DFT results

[rev-vdW-DF2] HI adsorbed on Ir(111) precovered with 7.8 CO per nm², 1.03 nm² cell (remark: the layer rearranges into a higher form than its reference, and a lower one may exist; an adsorbed state may be short-lived): shortest bond from adsorbate I to surface Ir = 2.78 Å, I-H bond length within the adsorbate = 1.66 Å